Compound & Case & Functional & Remark & Cl-Al bond distance [Å] & Cl–Rh bond length to the surface [Å] & Height above the topmost non-hydrogen atom of the adsorbate-free surface [Å] \\
\hline
bare Rh(111) surface & Cl atom (in AlCl2; bonded to Al, and to Rh of the surface) of reacted AlCl3 (split into AlCl2 (on Rh) and Cl (on Rh)), adsorbate coverage of 1.01 per nm² & r²SCAN+rVV10 & other products may be lower & 2.23 & 2.47 & 2.6 \\